Calculated properties

formula	symmetry	case	method	remark	result
lanthanum yttrium oxide	Imma	biaxially strained by -2% in the (100) plane	HLE16	-	m_h* (harmonic average over directions) 1.614 m0
C7H8O2Te	P-1	-	HSE06+D3	doubtful	m_h* (harmonic average over directions) 2.354 m0
β-gallium(II) sulfide	P6_3/mmc	uniaxial strain ε = +0.75% along [11-20]	r2SCAN+D4	-	m_h* (harmonic average over directions) 0.546 m0
Ba2ScTaO6	P4/mmm	-	mBJ	-	m_h* (harmonic average over directions) 1.892 m0
C7H5NO5	P-1	biaxially strained by -1.5% in the (001) plane	r2SCAN+D3(BJ)	-	m_h* (harmonic average over directions) 2.512 m0
Ba2LaTaO6	R-3	uniaxial strain ε = +0.75% along [1-100]	rSCAN	doubtful	m_h* (harmonic average over directions) 1.627 m0
Cd3Sn2SSe4	R3m	-	r2SCAN	-	m_h* (harmonic average over directions) 0.899 m0
silicon diselenide	P-3m1	-	LDA (VWN)	-	m_h* (harmonic average over directions) 0.355 m0
Be4ZnS5	I-4m2	-	PBEsol	-	m_h* (harmonic average over directions) 0.517 m0
Sr3Sb2O4Te2	R-3m	-	LDA	-	m_h* (harmonic average over directions) 0.237 m0
C18H16Cl2N4Pd	P-1	pressure: 1 GPa	LDA	doubtful	m_h* (harmonic average over directions) 5.989 m0
Ba2ZrGeO6	P4/mmm	-	r2SCAN	-	m_h* (harmonic average over directions) 1.494 m0; median photon energy of the optical transitions 9.450 eV